{"formula": "monoclinic AuRbKBr₃Cl", "sg": "Pm, no. 6", "xc": "HSE06", "computed band gap [eV]": 0.00}